Within PET-OMat-S (machine-learned potential), TiFe3Al2 (P4/mmm, #123) is found to have a minimum optical phonon frequency ω_min at the Γ point (imaginary modes negative) of 149.0 cm⁻¹.
Within PBEsol, Mg4SSe2Te (Pmm2, #25) (2 GPa) is found to have a calculated lowest direct band-gap energy E_dir of 1.960 eV.